Simulation summary

[PBE0@PBE] Ag2Na2Cl3Br (Pmm2, #25), +2.4% (001) biaxial strain, out-of-plane dimension fixed: computed min. direct gap = 4.401 eV
[PBEsol] weberite-type Y3TaO7 (C222_1, #20), +3.38% [010]/[001] shear strain: computed min. direct gap = 3.758 eV
[HSEsol] ScSbO4 (Cmmm): computed min. direct gap = 2.987 eV
[PBEsol] GeSi5N8 (Pm): computed min. direct gap = 3.982 eV
[LDA] YScInAlO6 (R3, #146), [1-100] axis strained uniaxially by +3%: computed min. direct gap = 3.556 eV
[revPBE+D3(BJ)] BPO4 (C2, #5): computed min. direct gap = 3.756 eV
[PW91] alpha-LiGaO2 (R-3m), -1% uniaxial strain along [0001]: computed min. direct gap = 3.768 eV; vs measured: unstrained LiGaO2 (orthorhombic, Pna21): band gap 5.6 eV
[HSE06] Cd2WMoO8 (P2): computed min. direct gap = 3.957 eV